The reaction Hf(NEtMe)4 → HfC12H32N4(H)* (in which the surface's O-H bond parts, with what it took from the surface in brackets; Hf(NEtMe)4 = tetrakis(ethylmethylamido)hafnium) at a full inhibitor layer of acetylacetone (enol) (bound by Hacac + OH* → C5H7O2* + H2O; 3.3 per nm²) on amorphous HfO2 surface with an OH density of 6.7 nm⁻² (10 Pa gas pressure, 1.19 nm² cell) was studied in transition-state theory on ωB97M-V//r2SCAN+rVV10 (remark: not checked against measurements; a product has no bond to the surface, and might desorb; crowded by its periodic images; one patch of a glass that a learned potential made; the product can fall back, so it assumes a further step that takes 1 s; with estimated vibrations), where its common logarithm of the net per-site reaction rate in s⁻¹ at 150 °C, competition from other reactions ignored equals -23.3, its common logarithm of the net per-site reaction rate in s⁻¹ at 250 °C, competition from other reactions ignored equals -22.4 and its common logarithm of the net per-site reaction rate in s⁻¹ at 350 °C, competition from other reactions ignored equals -21.7.